1. Ca6 Cu2 Sn7 in C2/m, No. 12: r2SCAN ΔHf -0.6 eV/atom
2. Al1 Ga1 N2 V4 in P-6m2, No. 187, no spin: r2SCAN ΔHf -0.9 eV/atom
3. AcMg3Zn2 in P6/mmm: r2SCAN ΔHf -0.2 eV/atom
4. B20 PtAl in P213: LDA ΔHf -1.1 eV/atom [experiment: formation enthalpy -47.95 kcal/mol (298 K)]
5. Cu2InAlSe2S2 in P1: r²SCAN+rVV10 ΔHf -0.7 eV/atom
6. stannite-type Cu2HgSnTe4: HSE06+D3 ΔHf -0.2 eV/atom
7. Ba3 Bi2 O6 in I4/mmm, No. 139: r2SCAN ΔHf -2.2 eV/atom
8. Nd1 Rb1 Te2 in R-3m, No. 166: r²SCAN+rVV10 ΔHf -1.7 eV/atom
9. As1 Te2 Ti2 in R-3m, No. 166: PBEsol ΔHf -0.8 eV/atom
10. Sc31InO32(O2)16 in Cm: r2SCAN ΔHf -3.1 eV/atom
11. Pd2Pt in P-3m1: r2SCAN ΔHf 0.0 eV/atom
12. Au2 Cu1 Pd8 in C2/m, No. 12: r2SCAN ΔHf -0.1 eV/atom
13. ZrFe3 in R-3m: r2SCAN ΔHf -0.1 eV/atom
14. Ru16 Si15 Te1 in Fm-3m, No. 225: r2SCAN ΔHf -0.5 eV/atom
15. calcium magnesium disilicate diopside: HSE06 ΔHf -3.0 eV/atom [experiment: formation enthalpy -3206.2 kJ/mol (diopside, 298 K)]
16. Mn1 Ni4 in I4/m, No. 87: r²SCAN+rVV10 ΔHf -0.1 eV/atom